Computed values

## As substituting for Si at the Σ5 (001) twist grain boundary in diamond-cubic Si, substituting for Si 0.7 Å from the boundary plane, charge +1, one solute atom per 1.48 nm²
r2SCAN results
remark: not checked against measurements; no finite-size charge correction
energy change on moving the solute from a substitutional site in bulk Si to the segregation site: -0.26 eV